DFT results

La<sub>2</sub>Ag<sub>2</sub>O<sub>2</sub>SeS [P4mm, no. 99]
functional: DFT-r2SCAN
electron Frohlich coupling: 1.31
electron polaron binding: 48 meV
electron polaron mass: 0.43 m_e
hole Frohlich coupling: 2.02
hole polaron binding: 75 meV
hole polaron mass: 1.2 m_e

MgRuF6 [R-3]
functional: r2SCAN and HSE06
strongest infrared line: 570 cm-1
strongest infrared line's intensity: 1156 km/mol
total infrared intensity: 2698 km/mol
highest polar longitudinal frequency: 701 cm-1

CaZn<sub>2</sub>Ti<sub>2</sub>O<sub>7</sub> [Imm2, no. 44], at 600 K
functional: DFT-r2SCAN
cubic forces at classical thermal displacements percent of harmonic: 23
four phonon percent of heat carrying phonons scattering: 12
tunnelling percent of conductivity: 25

Ba<sub>3</sub>Zr<sub>2</sub>S<sub>7</sub> [I4/mmm, no. 139], electron carriers
functional: r2SCAN + spin-orbit coupling
remark: The undoped crystal's own electrons and holes change the coefficient by 10 μV/K or more up to 10¹⁸ per cm³ at 900 K, and the second set's often at heavier doping and lower temperature too. Those values hang on the gap, and on giving electrons and holes the same relaxation time. r2SCAN usually makes a gap too narrow. HSE06 gives these bands a gap of 1.24 eV
highest power factor over relaxation time (300 K): 6.7 ×10¹⁰ W/(m K² s)
highest power factor over relaxation time (600 K): 16 ×10¹⁰ W/(m K² s)
highest power factor over relaxation time (900 K): 24 ×10¹⁰ W/(m K² s)

ZnMoF<sub>6</sub> [R-3, no. 148]
functional: r2SCAN+U and HSE06
highest polar longitudinal frequency: 671 cm-1

tetragonal BaCu<sub>2</sub>S<sub>2</sub>
functional: HSE06 + spin-orbit coupling
undoped carriers of each sign (900 K): 2.2e+16 per cm³

CsTmSiS4 [P212121], at 300 K
functional: r2SCAN+rVV10
lattice thermal conductivity within one 100 nm grain (a): 0.85 W/(m K)
lattice thermal conductivity within one 100 nm grain (b): 1.3 W/(m K)
lattice thermal conductivity within one 100 nm grain (c): 0.39 W/(m K)

Cs<sub>2</sub>LiAsO<sub>4</sub> [Cmc2<sub>1</sub>, no. 36], p-type carriers
functional: HSE06 + spin-orbit coupling
remark: The holes are so heavy that they may hop rather than move in bands, which the calculation assumes
Seebeck coefficient at 600 K (doping 1e+18 per cm³): 824 μV/K
Seebeck coefficient at 600 K (doping 1e+19 per cm³): 626 μV/K
Seebeck coefficient at 600 K (doping 1e+20 per cm³): 428 μV/K
Seebeck coefficient at 600 K (doping 1e+21 per cm³): 230 μV/K

MgGaAlTe<sub>2</sub>Se<sub>2</sub> [P1, no. 1], electron carriers
functional: HSE06 + spin-orbit coupling
Seebeck coefficient at 600 K (doping 1e+18 per cm³): -539 μV/K
Seebeck coefficient at 600 K (doping 1e+19 per cm³): -344 μV/K
Seebeck coefficient at 600 K (doping 1e+20 per cm³): -174 μV/K
Seebeck coefficient at 600 K (doping 1e+21 per cm³): -65 μV/K

ZnSiSb<sub>2</sub> [I-42d, no. 122]
functional: r2SCAN+rVV10 and r2SCAN
largest shear thickness coupling k2: 0.1 %
largest clamped film e31f: 0.11 C/m²
largest harvesting figure: 0.1 GPa

ZnVO(PO<sub>4</sub>) [C2/c, no. 15]
functional: r2SCAN+U
highest phonon frequency: 1139 cm-1
highest longitudinal phonon frequency at gamma: 1133 cm-1
mean phonon frequency: 451 cm-1
Debye temperature of the mean phonon frequency: 864 K
widest phonon gap: 179 cm-1
zero point energy: 83.8 meV/atom

MgIrTaO<sub>6</sub> [P4<sub>2</sub>nm, no. 102], at 300 K
functional: DFT-r2SCAN
lattice thermal conductivity (a): 9.6 W/(m K)
lattice thermal conductivity (b): 9.6 W/(m K)
lattice thermal conductivity (c): 9.5 W/(m K)

pyrochlore Dy<sub>2</sub>Tc<sub>2</sub>O<sub>7</sub>
functional: DFT-r2SCAN
rms displacement along one axis at 298 K (Dy): 0.074 Å
rms displacement along one axis at 298 K (Tc): 0.053 Å
rms displacement along one axis at 298 K (O): 0.074 Å

tetragonal spinel lithium zinc niobate
functional: DFT-r2SCAN
largest longitudinal e: 0.00 C/m²
largest longitudinal d: 0.0 pC/N
largest shear d: 1.6 pC/N
size of hydrostatic d: 0.0 pC/N
largest longitudinal g: 0.0 mV m/N
largest thickness coupling k2: 0.0 %

brannerite-type magnesium metavanadate, at 600 K
functional: r2SCAN+rVV10
frequency below which heat is carried (50%): 111 cm-1
frequency below which heat is carried (90%): 725 cm-1

skutterudite iridium triphosphide, p-type carriers
functional: HSE06 + spin-orbit coupling
Seebeck coefficient at 900 K (doping 1e+18 per cm³): 349 μV/K
Seebeck coefficient at 900 K (doping 1e+19 per cm³): 222 μV/K
Seebeck coefficient at 900 K (doping 1e+20 per cm³): 80 μV/K